α-Li3AlH6, aluminum-site germanium (Ge_Al) (site 2 of 2), substitution level 1/4 by GGA-PBE -> total spin moment m_s of the cell 0.980 μ_B, maximum local spin moment 0.074 μ_B
Ca1 Cs1 H3 in #166, neutral vacant cesium site (Va_Cs), biaxially strained by -1% in the (111) plane (ordered-cell indices), supercell of 45 atoms by GGA-PBE (remark: doubtful) -> total spin moment m_s of the cell 0.000 μ_B, maximum local spin moment 0.000 μ_B
Ga1 In3 S1 Se3 in #156, selenium-site antimony (Sb_Se) (site 2 of 3), doped with 8.33% antimony, biaxially strained by -1.5% in the ordered crystal's own (0001) plane by PBE+D3(BJ) (remark: doubtful: the moment doesn't fit the electron count, so bands are partly filled on this k-mesh) -> total spin moment m_s of the cell 0.556 μ_B, maximum local spin moment 0.064 μ_B
Mo1 Se4 W1 in #187, selenium-site chlorine (Cl_Se) (next to 3 Mo), -1.6% biaxial strain in the (0001) plane, 1/16 doping by GGA-PBE (remark: doubtful) -> total spin moment m_s of the cell 0.000 μ_B, maximum local spin moment 0.000 μ_B
Al2 As1 In2 N3 in #6, arsenic-site silicon (Si_As), substitution level 1/4 by GGA-PBEsol (remark: doubtful) -> total spin moment m_s of the cell 0.267 μ_B, maximum local spin moment 0.048 μ_B
Nb1 O5 Ta1 in #31, oxygen-site nitrogen (N_O) (next to 2 Ta), 10% N-doped by LDA -> total spin moment m_s of the cell 1 μ_B, maximum local spin moment 0.587 μ_B
Ge3 O8 Ti1 in #65, oxygen-site fluorine (F_O) (site 2 of 3), substitution level 1/16 by GGA-PBEsol (remark: doubtful) -> total spin moment m_s of the cell 0.969 μ_B, maximum local spin moment 0.336 μ_B
Cl6 Cs5 Rb1 in #164, neutral hydrogen at an interstitial site (H_i), 36 atoms/cell by LDA -> total spin moment m_s of the cell 1 μ_B, maximum local spin moment 0.221 μ_B